Relaxed structures from a DFT study of an O vacancy near the interface of HfO2/SiO2 on Si(001)

They can include metastable forms and reference structures, such as a clean host or a free molecule. Learned potentials proposed many of the starting structures, and made any amorphous part.

A periodic cell (H4Hf33O129Si122), relaxed in HSE06:
288
Lattice="10.8885 0 0 0 10.8885 0 1.0762 -0.3654 37.9438" pbc="T T T"
O 2.869 2.713 0.157
O 8.328 8.106 0.211
Si 4.043 3.839 0.288
Si 2.011 7.038 0.343
Si 9.475 9.253 0.265
Si 1.605 1.721 0.42
Si 4.107 9.38 0.417
Si 7.206 6.968 0.492
Si 7.515 1.794 0.57
Si 9.182 3.567 0.618
Si 0.254 8.13 1.533
Si 2.832 0.041 1.616
Si 8.489 0.008 1.704
Si 5.68 2.77 1.658
Si 3.029 5.455 1.701
Si 5.636 8.187 1.739
Si 8.308 5.378 1.797
Si 0.108 2.753 1.851
Si 4.276 1.368 2.974
Si 9.791 6.785 2.989
Si 1.533 9.517 2.992
Si 7.039 9.565 3.038
Si 1.566 4.152 3.06
Si 4.342 6.792 3.116
Si 9.786 1.283 3.185
Si 6.929 4.096 3.157
Si 5.634 0.017 4.376
Si 2.931 2.732 4.366
Si 8.353 2.697 4.429
Si 0.218 5.48 4.43
Si 2.916 8.178 4.376
Si 8.409 8.158 4.357
Si 5.643 5.459 4.526
Si 0.258 10.824 4.483
Si 1.608 1.363 5.775
Si 6.984 1.355 5.771
Si 4.252 4.072 5.793
Si 9.736 4.082 5.763
Si 1.571 6.837 5.771
Si 7.06 6.828 5.792
Si 4.288 9.533 5.752
Si 9.736 9.488 5.786
Si 2.954 0.009 7.145
Si 8.364 -0.011 7.101
Si 0.216 2.718 7.118
Si 5.638 2.721 7.126
Si 8.395 5.44 7.149
Si 2.911 5.463 7.123
Si 5.664 8.182 7.125
Si 0.207 8.15 7.151
Si 4.315 1.37 8.511
Si 9.718 1.353 8.463
Si 1.562 4.106 8.478
Si 7 4.074 8.484
Si 4.295 6.801 8.479
Si 9.745 6.798 8.523
Si 1.572 9.521 8.485
Si 7.029 9.539 8.491
Si 11.057 -0.03 9.813
Si 8.348 2.699 9.837
Si 2.955 2.777 9.822
Si 5.649 5.437 9.845
Si 2.952 8.173 9.842
Si 5.694 0.016 9.855
Si 11.099 5.434 9.87
Si 8.368 8.168 9.862
Si 1.562 1.371 11.056
Si 9.684 4.077 11.181
Si 1.586 6.813 11.202
Si 6.987 6.808 11.206
Si 4.355 9.527 11.186
Si 9.707 9.528 11.25
Si 7.026 1.351 11.273
Si 4.316 4.098 11.257
Si 2.968 0.08 12.386
Si 11.06 2.646 12.415
Si 5.675 2.722 12.64
Si 2.967 5.51 12.589
Si 8.338 5.455 12.557
Si 5.681 8.171 12.618
Si 11.109 8.165 12.561
Si 8.329 -0.049 12.679
Si 1.529 4.034 13.689
Si 1.669 9.599 13.727
Si 4.277 1.306 13.915
Si 9.783 1.315 13.909
Si 9.729 6.81 13.915
Si 7.011 4.116 14.008
Si 4.256 6.911 14.037
Si 7.004 9.47 14.137
Si 2.619 2.513 15.049
Si 10.931 5.171 15.047
Si 0.559 0.177 15.142
Si 8.721 2.959 15.168
Si 3.28 8.77 15.202
Si 5.096 10.391 15.214
Si 5.854 5.758 15.302
Si 8.242 7.839 15.452
O 1.563 1.385 15.577
O 9.836 4.076 15.643
O 7.061 6.76 15.747
H 0.825 5.791 16.138
O 3.031 3.327 16.392
O 8.169 2.191 16.499
O 11.206 10.247 16.544
H 5.372 -0.07 16.615
O 5.129 5.395 16.714
O 2.497 8.661 16.671
O 8.909 8.092 16.941
Si 1.29 9.367 17.518
Si 2.575 3.386 17.942
O 6.465 3.529 17.894
Si 7.858 2.714 17.997
O 10.037 5.925 17.99
O 1.06 3.993 18.076
Si 5.31 4.635 18.118
Si 9.791 7.514 18.186
O 11.228 8.253 18.203
O 9.213 3.488 18.476
O 2.651 1.906 18.557
O 3.818 4.205 18.614
Si 10.491 4.504 18.641
O 1.963 10.267 18.681
O 7.473 1.497 18.961
O 5.937 5.55 19.298
Si 2.054 0.766 19.515
O 9.026 7.761 19.624
O 11.438 1.267 19.889
O 6.658 10.081 19.979
O 10.696 4.735 20.215
Si 7.527 0.55 20.254
O 9.118 0.259 20.466
Si 6.366 5.183 20.817
O 2.92 0.603 20.861
Si 10.385 1.034 21.065
O 7.807 4.533 21.107
Si 9.191 7.991 21.224
Hf 5.985 8.8 21.299
O 5.261 4.163 21.456
O 6.357 6.659 21.509
O 7.056 1.22 21.636
O 10.346 8.949 21.631
O 3.24 5.768 21.695
Hf 9.703 4.47 21.834
O 10.03 2.419 21.906
O 4.144 8.236 21.904
O 7.839 8.557 22.034
O 9.303 6.577 22.069
O 2.833 3.161 22.189
Si 3.874 4.376 22.22
O 1.549 7.712 22.169
O 11.048 0.288 22.342
Si 3.008 7.196 22.395
O 5.413 10.26 22.581
Hf 3.118 1.048 22.778
Hf 0.691 9.244 23.143
O 11.266 4.814 23.162
Hf 7.561 6.638 23.33
O 2.588 9.971 23.288
Hf 6.567 0.859 23.525
O 4.876 1.943 23.57
O 1.577 1.83 23.742
O 6.453 5.019 23.85
O 3.83 4.601 23.876
Hf 10.428 1.554 23.962
O 8.397 1.993 24.008
O 8.841 4.877 23.951
O 3.339 7.216 24.066
O 5.869 7.612 24.062
Hf 4.436 9.201 24.134
Hf 1.826 3.84 24.198
Hf 10.414 6.048 24.736
O 11.456 7.839 24.678
O 10.629 10.618 24.737
O 8.711 7.448 24.785
O 6.209 10.168 24.899
Hf 7.488 3.618 25.024
Hf 5.026 5.928 25.022
O 3.703 0.342 25.072
O 10.993 3.074 25.273
O 6.56 1.692 25.526
O 1.362 5.495 25.472
Hf 4.521 2.204 25.703
O 2.699 3.019 25.922
O 5.572 4.018 25.959
Hf 2.152 7.315 26.041
O 3.699 8.784 26.034
O 6.675 6.289 26.352
O 8.598 9.78 26.521
O 3.741 6.029 26.55
O 9.771 6.01 26.61
Hf 6.818 -0.23 26.757
Hf 8.292 7.595 26.785
Hf 10.519 10.437 26.791
O 1.443 0.784 26.854
O 7.971 3.774 26.917
O 1.277 9.131 26.884
Hf 3.009 10.486 26.91
O 9.913 1.464 27.039
Hf 0.933 2.729 27.184
O 4.676 0.93 27.351
O 6.498 8.837 27.563
Hf 6.494 4.936 27.915
O 9.974 7.951 28.011
O 1.941 6.913 28.108
O 7.251 1.158 28.181
O 10.369 3.932 28.201
O 2.212 3.865 28.348
Hf 8.864 2.514 28.371
O 4.881 3.718 28.512
Hf 3.369 5.487 28.572
O 8.018 6.192 28.554
Hf 9.952 5.879 28.749
O 5.205 6.413 28.895
O 2.77 9.736 28.875
O 10.609 10.342 28.871
Hf 0.828 8.534 28.982
Hf 5.592 1.902 29.204
O 0.914 1.886 29.322
O 7.293 3.485 29.409
Hf 5.775 8.36 29.397
O 5.405 10.503 29.638
O 3.741 1.516 29.911
O 11.036 6.978 30.122
Hf 2.364 2.98 30.199
O 9.267 1.898 30.265
O 7.389 8.25 30.379
Hf 3.607 10.391 30.519
Hf 10.89 0.513 30.57
O 9.55 4.674 30.763
O 4.432 8.523 30.906
O 0.917 9.393 30.881
O 5.872 2.504 31.249
Hf 7.938 3.266 31.393
O 1.924 0.885 31.607
O 1.102 3.767 31.632
Si 7.717 8.449 31.944
O 3.552 3.479 31.994
Si 10.604 4.54 31.969
O 7.085 4.948 32.088
Hf 11.16 7.905 32.138
O 2.42 7.257 32.216
O 9.175 7.892 32.211
O 9.882 0.11 32.263
O 7.46 9.993 32.321
Hf 2.545 5.245 32.394
Si 4.831 2.649 32.498
O 7.844 1.746 32.642
O 11.256 5.861 32.609
O 3.225 9.885 32.696
O 6.517 7.624 32.762
Si 8.421 0.277 32.924
O 4.216 1.192 32.877
O 4.744 5.991 32.921
Si 2.728 0.511 32.989
Hf 4.075 7.994 32.95
O 9.829 3.613 33.084
Si 6.391 5.971 33.09
O 5.418 3.346 33.848
O 11.197 8.735 33.938
O 1.914 0.801 34.316
O 2.465 5.237 34.357
O 8.28 0.088 34.545
O 7.192 5.868 34.507
Si 10.011 3.457 34.743
O 3.421 7.646 34.798
O 11.53 2.907 35.108
O 3.494 2.536 35.344
O 8.821 2.519 35.257
O 9.633 4.923 35.293
O 9.269 7.471 35.252
Si 5.117 2.805 35.372
Si 2.458 6.469 35.405
Si 10.766 8.14 35.363
O 6.219 1.593 35.492
Si 1.965 1.96 35.458
Si 8.487 6.073 35.478
Si 7.829 1.265 35.553
O 11.838 6.981 35.704
O 5.441 3.79 36.63
O 10.821 9.205 36.617
O 1.878 1.255 36.913
O 2.884 5.899 36.869
O 7.862 6.006 36.974
O 8.15 0.81 37.059
H 10.731 3.625 37.23
H 5.833 9.591 37.154
O 4.101 7.885 37.883

A periodic cell (H8Hf66O259Si244, charge +2), relaxed in HSE06:
577
Lattice="10.8885 10.8885 0 -10.8885 10.8885 0 1.0762 -0.3654 37.9438" pbc="T T T"
O -8.038 13.616 0.131
O 2.838 13.611 0.121
O -2.568 8.107 0.185
O -2.561 18.993 0.184
Si -1.433 9.268 0.265
Si -6.866 14.743 0.29
Si 4.012 14.737 0.269
Si -1.439 20.166 0.268
Si 1.594 1.732 0.428
Si 2.002 7.062 0.376
Si -6.776 9.408 0.445
Si 4.105 9.388 0.424
Si 1.598 12.601 0.439
Si 2.015 17.977 0.443
Si -3.687 6.975 0.506
Si -3.678 17.858 0.502
Si -1.723 3.573 0.611
Si -3.387 12.689 0.593
Si 7.479 12.693 0.57
Si -1.712 14.463 0.624
Si 0.24 8.155 1.546
Si 2.835 10.938 1.631
Si -8.059 10.956 1.634
Si 0.234 19.063 1.567
Si 3.019 5.465 1.715
Si 5.635 8.191 1.74
Si -2.409 10.905 1.718
Si 8.462 10.913 1.706
Si -5.223 13.679 1.664
Si 5.656 13.682 1.657
Si 3.035 16.348 1.73
Si 0.094 2.769 1.85
Si -2.579 5.387 1.801
Si -5.25 8.2 1.754
Si -2.572 16.278 1.808
Si 0.104 13.654 1.855
Si -1.102 6.798 2.994
Si 1.526 9.535 3.001
Si -9.36 9.551 3.01
Si 7.028 9.573 3.043
Si -6.618 12.279 2.987
Si 4.269 12.273 2.981
Si -1.102 17.691 3.003
Si 1.553 4.163 3.065
Si -6.538 6.803 3.133
Si 4.341 6.802 3.12
Si -3.853 9.575 3.054
Si 1.56 15.049 3.071
Si -1.114 1.296 3.18
Si -3.971 4.115 3.155
Si -1.104 12.183 3.189
Si -3.965 15.003 3.159
Si -2.545 2.712 4.427
Si 0.211 5.495 4.437
Si -7.976 8.195 4.383
Si -2.48 8.168 4.37
Si 2.912 8.192 4.38
Si -5.258 10.923 4.384
Si 5.63 10.921 4.38
Si -7.965 13.638 4.377
Si -2.54 13.6 4.431
Si 2.927 13.632 4.379
Si 0.215 16.383 4.439
Si -2.487 19.061 4.369
Si -5.241 5.472 4.541
Si 5.641 5.473 4.533
Si -10.639 10.85 4.495
Si 0.257 10.841 4.494
Si 1.603 1.381 5.783
Si -1.159 4.095 5.763
Si 4.251 4.088 5.798
Si -3.827 6.841 5.803
Si 1.569 6.849 5.774
Si 7.055 6.841 5.798
Si -6.602 9.548 5.755
Si -1.15 9.501 5.791
Si 4.284 9.547 5.753
Si -3.905 12.257 5.775
Si 1.606 12.263 5.785
Si 6.982 12.256 5.773
Si -1.156 14.984 5.765
Si 4.253 14.974 5.8
Si 1.571 17.739 5.776
Si -1.153 20.392 5.79
Si 0.211 2.737 7.124
Si 2.911 5.479 7.129
Si -5.225 8.197 7.13
Si 5.661 8.198 7.13
Si -2.523 10.89 7.106
Si 8.363 10.892 7.106
Si -5.25 13.623 7.131
Si 0.214 13.622 7.124
Si 5.639 13.621 7.133
Si 2.913 16.366 7.129
Si -2.493 5.452 7.158
Si 0.21 8.163 7.158
Si -7.937 10.912 7.15
Si 2.953 10.91 7.153
Si -2.495 16.342 7.154
Si 0.208 19.053 7.156
Si -1.171 1.368 8.464
Si -3.887 4.086 8.488
Si 1.561 4.121 8.48
Si -6.591 6.815 8.48
Si -1.14 6.811 8.528
Si 4.296 6.816 8.481
Si -9.315 9.535 8.487
Si 1.574 9.533 8.49
Si -3.858 9.552 8.492
Si 7.029 9.553 8.491
Si -6.572 12.272 8.512
Si -1.17 12.255 8.464
Si 4.317 12.27 8.515
Si -3.888 14.976 8.486
Si 1.563 15.008 8.479
Si -1.142 17.7 8.524
Si 2.956 2.79 9.823
Si -5.237 5.452 9.849
Si 5.651 5.452 9.849
Si -7.933 8.187 9.846
Si 2.956 8.186 9.849
Si 0.171 10.873 9.816
Si 11.06 10.874 9.815
Si -2.538 13.601 9.841
Si 8.351 13.601 9.843
Si 2.957 13.678 9.825
Si 0.215 5.449 9.876
Si -2.518 8.182 9.867
Si 8.37 8.183 9.864
Si -5.191 10.917 9.857
Si 5.698 10.916 9.861
Si 0.215 16.336 9.872
Si 1.567 1.383 11.055
Si 1.567 12.271 11.057
Si -1.199 4.09 11.181
Si -3.897 6.822 11.205
Si 1.591 6.826 11.208
Si 6.992 6.822 11.203
Si -6.528 9.538 11.184
Si 4.361 9.535 11.187
Si 9.71 9.543 11.249
Si -1.198 14.978 11.177
Si 1.589 17.715 11.203
Si 4.319 4.11 11.256
Si -1.179 9.543 11.252
Si -3.857 12.251 11.272
Si 7.032 12.252 11.275
Si 4.32 14.999 11.256
Si 0.181 2.659 12.412
Si -7.916 10.978 12.384
Si 2.974 10.978 12.384
Si 0.178 13.547 12.413
Si -2.545 5.47 12.556
Si 2.971 5.521 12.594
Si -5.201 8.186 12.619
Si 0.225 8.18 12.565
Si 5.689 8.182 12.622
Si -5.208 13.622 12.64
Si 5.682 13.625 12.642
Si -2.542 16.359 12.551
Si 2.97 16.411 12.589
Si 0.224 19.069 12.562
Si -2.553 10.855 12.683
Si 8.337 10.854 12.682
Si 1.535 4.046 13.689
Si -9.214 9.61 13.726
Si 1.677 9.609 13.727
Si 1.535 14.937 13.684
Si -1.154 6.822 13.913
Si -6.604 12.206 13.91
Si -1.094 12.215 13.909
Si 4.286 12.207 13.909
Si 9.797 12.215 13.903
Si -1.152 17.71 13.912
Si -3.868 4.129 14.006
Si -6.63 6.926 14.033
Si 4.263 6.92 14.039
Si -3.864 15.016 13.995
Si -3.879 9.486 14.137
Si 7.013 9.484 14.136
Si 2.626 2.521 15.044
Si 0.049 5.183 15.045
Si 2.627 13.413 15.039
Si 0.051 16.072 15.044
Si 0.57 0.192 15.142
Si 0.574 11.082 15.142
Si -2.152 2.973 15.158
Si -7.603 8.781 15.198
Si 3.295 8.782 15.194
Si -5.787 10.407 15.214
Si 5.107 10.41 15.21
Si -2.154 13.867 15.159
Si -5.023 5.775 15.294
Si 5.873 5.762 15.294
Si 8.246 7.848 15.448
Si -2.642 7.852 15.449
O 1.57 1.4 15.594
O 1.571 12.294 15.59
O -1.042 4.088 15.656
O -1.041 14.979 15.654
O -3.819 6.773 15.762
O 7.068 6.769 15.759
H 0.832 5.807 16.134
H 0.834 16.694 16.135
O 3.057 3.335 16.387
O 3.054 14.233 16.379
O 0.334 10.259 16.547
O -2.718 13.105 16.494
O 8.186 13.084 16.491
O 0.323 21.145 16.545
H -5.511 10.834 16.616
H 5.381 10.835 16.614
O 5.169 5.361 16.71
O 2.52 8.668 16.671
O 5.138 16.292 16.708
O 2.502 19.549 16.671
O -1.969 8.107 16.942
O -1.974 18.986 16.944
Si 1.309 9.371 17.505
Si 1.295 20.259 17.508
Si 2.59 3.397 17.927
Si 2.595 14.284 17.923
O 6.47 14.414 17.889
O -0.847 5.934 17.988
Si -3.006 13.599 17.998
Si 7.868 13.607 17.98
O -4.423 14.379 17.968
O -0.833 16.819 17.995
O 1.07 3.996 18.059
O 1.079 14.883 18.075
Si -5.563 15.51 18.12
Si 5.32 15.523 18.1
Si -1.075 7.526 18.168
O 0.365 8.254 18.196
Si -1.086 18.407 18.176
O 0.345 19.154 18.213
O -1.672 3.496 18.482
O 2.678 12.799 18.534
O -1.659 14.384 18.485
O 3.826 4.217 18.619
Si -0.386 4.506 18.613
O -8.224 12.807 18.553
O 3.832 15.1 18.614
Si -0.377 15.395 18.627
O -8.919 10.27 18.677
O 1.974 10.266 18.683
O -3.325 12.356 18.957
O 7.489 12.393 18.956
O -4.934 5.542 19.289
O 5.954 5.553 19.296
Si -8.828 11.662 19.489
Si 2.076 11.664 19.485
O -1.817 7.781 19.626
O -1.855 18.634 19.626
O 0.557 1.277 19.876
O 0.575 12.18 19.873
O -4.172 10.08 19.993
O 6.677 10.083 19.971
O -0.17 4.731 20.194
Si 7.532 11.449 20.243
O -0.17 15.62 20.212
Si -3.309 11.442 20.266
O -1.726 11.151 20.545
O 9.119 11.151 20.479
Si -4.527 5.178 20.806
O -7.965 11.496 20.846
O 2.941 11.504 20.84
Si -4.506 16.058 20.806
Si -0.493 1.039 21.047
O -3.077 4.563 21.145
Si -0.439 11.938 21.075
O -3.06 15.424 21.123
Si -1.657 8.008 21.217
Si -1.684 18.868 21.218
Hf -4.881 8.791 21.274
Hf 6.009 8.777 21.258
O -5.614 15.04 21.446
O 5.252 15.045 21.445
O 6.363 6.64 21.515
O -4.544 6.659 21.493
O -3.815 12.125 21.634
O 7.046 12.12 21.626
O -0.546 19.847 21.628
O 3.246 5.767 21.676
O -0.546 9.002 21.672
O 3.239 16.659 21.684
Hf -1.157 4.471 21.802
Hf -1.159 15.365 21.819
O -0.851 2.417 21.905
O -6.734 8.248 21.899
O 4.168 8.233 21.917
O -0.81 13.312 21.937
O -3.032 8.529 22.023
O 7.847 8.53 22.028
O -1.521 6.59 22.062
O -1.551 17.463 22.085
O 2.839 3.161 22.175
Si 3.883 4.375 22.195
O 1.567 7.732 22.151
O 2.796 14.051 22.164
Si 3.851 15.251 22.186
O 1.555 18.611 22.151
O 0.181 0.293 22.325
O 0.307 11.23 22.342
Si 3.019 7.194 22.378
Si 3.013 18.095 22.365
O 5.48 10.21 22.576
O -5.445 10.253 22.566
Hf -7.766 11.943 22.744
Hf 3.077 11.958 22.747
Hf 0.725 9.257 23.142
Hf 0.699 20.147 23.116
O 0.392 4.81 23.152
O 0.399 15.696 23.197
Hf -3.283 6.627 23.266
O -8.284 9.976 23.279
O 2.63 9.981 23.297
Hf -3.318 17.507 23.315
Hf -4.304 11.742 23.51
Hf 6.556 11.735 23.501
O -6.006 12.812 23.57
O 4.845 12.793 23.552
O 1.587 1.829 23.731
O -4.408 5.004 23.796
O -4.419 15.884 23.839
Hf -0.45 1.55 23.938
O 3.839 4.598 23.854
O -2.031 4.864 23.936
O 1.628 12.765 23.853
O 3.833 15.465 23.856
O -4.992 7.604 24.016
Hf -0.425 12.472 23.965
O -2.462 12.877 24.023
O 8.396 12.852 24.01
O -2.033 15.751 23.96
O 3.344 18.103 24.044
O 3.343 7.207 24.053
O 5.883 7.587 24.073
Hf -6.434 9.204 24.104
Hf 4.462 9.173 24.107
Hf 1.842 3.836 24.179
Hf 1.838 14.767 24.252
Hf -0.468 6.038 24.72
O 0.57 7.84 24.666
O -0.253 10.639 24.722
O 10.644 10.618 24.733
Hf -0.492 16.931 24.747
O 0.567 18.73 24.657
O -2.181 7.431 24.767
O -2.17 18.317 24.794
O -4.67 10.153 24.888
O 6.194 10.16 24.911
Hf 5.086 16.813 24.921
Hf 5.04 5.906 25
Hf -3.386 14.494 25.024
Hf 7.505 14.485 24.988
O -7.173 11.21 25.085
O 3.675 11.267 25.128
O 0.109 3.061 25.263
O 0.117 13.981 25.332
O 1.364 5.49 25.463
O -4.316 12.563 25.524
O 6.531 12.577 25.514
O 1.351 16.406 25.513
Hf -6.357 13.071 25.698
Hf 4.512 13.08 25.706
O 2.71 3.006 25.901
O -5.307 14.888 25.949
O 5.6 14.913 25.911
Hf 2.153 7.324 26.008
O -7.172 8.764 26.022
O 3.695 8.791 26.018
Hf 2.136 18.257 25.963
O 2.712 14.018 26.097
O -4.229 6.291 26.341
O 6.699 6.251 26.345
O 3.737 16.861 26.415
O 3.749 6.034 26.516
O -2.282 9.763 26.514
O 8.62 9.751 26.533
O -1.14 5.982 26.591
O -1.121 16.869 26.627
Hf -4.065 10.648 26.741
Hf -2.597 7.583 26.761
Hf 8.298 7.554 26.794
Hf -0.366 10.446 26.774
Hf 10.537 10.431 26.786
Hf 6.836 10.618 26.751
O 1.463 0.764 26.87
O -2.904 3.743 26.895
O 1.264 9.136 26.875
Hf -7.853 10.471 26.912
Hf 3.004 10.477 26.915
O 1.446 11.689 26.884
O -2.908 14.63 26.928
O 1.28 19.995 26.877
O 9.929 12.336 27.052
O -0.959 12.36 27.051
Hf 0.936 2.706 27.155
Hf 0.917 13.622 27.217
O -6.196 11.784 27.354
O 4.669 11.824 27.375
O -4.403 8.834 27.566
O 6.518 8.798 27.554
Hf -4.346 4.889 27.856
Hf -4.392 15.786 27.906
O -0.932 7.898 28.011
O 1.927 6.905 28.066
O 2.036 17.789 28.068
O -0.898 18.779 28.061
O -0.516 3.908 28.201
O -3.642 12.018 28.194
O 7.246 12.028 28.168
O -0.514 14.792 28.237
Hf 3.438 16.322 28.23
O 2.223 3.787 28.324
Hf -2.048 13.373 28.387
Hf 8.876 13.376 28.382
O 4.884 14.583 28.415
Hf 3.358 5.467 28.491
O -2.9 6.167 28.546
O -5.995 14.554 28.482
O -2.882 17.057 28.567
Hf -0.959 5.85 28.737
O 2.173 14.813 28.724
Hf -0.95 16.736 28.786
O -5.795 6.382 28.875
O 5.21 6.371 28.85
O -8.107 9.699 28.875
O 2.739 9.699 28.89
O -0.35 10.279 28.853
O 10.635 10.301 28.869
Hf 0.799 8.492 28.973
Hf 0.853 19.376 28.98
Hf -5.318 12.761 29.213
Hf 5.587 12.769 29.16
O 0.834 12.658 29.325
O 0.906 1.864 29.367
Hf 5.801 8.281 29.379
Hf -5.174 8.36 29.381
O 7.275 14.341 29.389
O -3.598 14.357 29.427
O 5.425 10.44 29.599
O -5.515 10.476 29.668
O 3.723 12.342 29.916
O -7.186 12.389 29.901
O 0.143 6.919 30.106
O 0.249 17.77 30.124
Hf 2.338 2.977 30.208
O -1.656 12.748 30.285
O 9.251 12.747 30.264
Hf 2.215 13.593 30.306
O 2.88 5.112 30.377
O -3.587 8.198 30.391
O 7.405 8.211 30.372
Hf 3.67 10.306 30.491
Hf -7.322 10.375 30.541
Hf -0.133 11.279 30.588
Hf 10.883 11.362 30.579
O -1.38 4.639 30.763
O -1.335 15.559 30.794
O -6.499 8.488 30.921
O 4.444 8.453 30.891
O 0.826 9.344 30.888
O 0.927 20.227 30.881
O -5.059 13.381 31.249
O 5.848 13.354 31.212
Hf -2.982 14.122 31.418
Hf 7.918 14.122 31.396
O 1.921 0.824 31.612
O 1.743 11.82 31.635
O 1.157 14.776 31.634
O 1.042 3.692 31.658
O 3.625 14.589 31.74
Si 7.721 8.414 31.939
Si -0.329 4.49 31.974
Si -3.253 8.384 31.959
Si -0.297 15.446 32.011
O 3.485 3.389 32.066
O -3.898 4.887 32.096
O -3.821 15.805 32.108
O -1.793 7.822 32.205
Hf 0.203 7.85 32.153
O 2.457 17.992 32.164
O -1.694 18.758 32.172
Hf 0.271 18.759 32.157
O 2.373 7.238 32.257
O 7.461 9.956 32.316
O -1.132 10.877 32.26
O 9.873 10.973 32.272
O -3.544 9.915 32.367
Si 4.78 13.625 32.404
Hf 2.493 5.197 32.459
Si -6.089 13.476 32.52
O 0.33 5.811 32.612
O 3.232 9.927 32.624
O -3.104 12.575 32.631
O 7.812 12.595 32.618
O -7.719 9.812 32.724
Hf 2.526 16.097 32.71
O 0.33 16.736 32.743
O -4.467 7.55 32.768
O 6.538 7.589 32.758
O 4.02 12.242 32.777
Si 8.407 11.137 32.929
O -6.67 11.985 32.856
O 4.729 5.989 32.951
Hf -6.809 7.964 32.954
Hf 4.025 7.96 32.973
Si -2.575 11.096 32.951
Si -8.178 11.346 33.011
Si 2.638 11.399 32.964
O 4.676 16.813 33.038
O -1.133 3.592 33.085
Si -4.55 5.896 33.141
Si 6.38 5.95 33.11
O -1.039 14.436 33.071
O 5.302 14.26 33.805
O 0.251 8.714 33.924
O -5.484 14.181 33.852
O 0.319 19.573 33.947
O 1.895 0.774 34.324
O 1.873 11.608 34.329
O 2.437 5.241 34.41
O -3.711 5.822 34.522
O 8.253 10.965 34.546
O -3.715 16.726 34.524
O -2.691 10.936 34.568
O 2.379 16.053 34.583
Si -0.913 3.436 34.752
O 3.384 7.658 34.811
Si -0.906 14.297 34.751
O 3.344 18.488 34.777
O 0.609 2.88 35.083
O 0.612 13.729 35.096
O -1.655 7.458 35.243
O -2.113 13.369 35.227
O -1.641 18.337 35.229
O 3.462 2.526 35.322
O -1.268 4.909 35.294
O 3.439 13.381 35.307
O 8.776 13.396 35.25
Si 5.058 13.677 35.344
O -1.273 15.776 35.267
Si 2.423 6.481 35.447
Si -0.167 8.143 35.372
O 6.174 12.481 35.409
Si -5.803 13.679 35.392
Si -0.164 19.032 35.388
Si 1.938 1.944 35.464
Si -2.416 6.053 35.501
Si 7.782 12.145 35.548
O -4.713 12.459 35.528
Si 1.925 12.776 35.477
Si -2.413 16.934 35.488
Si 2.407 17.386 35.54
Si -3.106 12.127 35.583
O 0.912 6.992 35.708
O 0.9 17.883 35.791
O -0.105 9.222 36.604
O -5.474 14.69 36.621
O 5.391 14.668 36.589
O -0.119 20.127 36.605
O 1.86 1.248 36.917
O 2.853 5.923 36.901
O 1.863 12.088 36.928
O -3.043 5.995 36.988
O 2.87 16.828 36.97
O -3.017 16.872 36.984
O -2.747 11.694 37.078
O 8.068 11.713 37.06
H -0.177 3.629 37.219
H -5.059 9.609 37.17
H 5.821 9.6 37.154
H -0.18 14.514 37.224
O -6.791 7.917 37.91
O 4.094 7.898 37.884
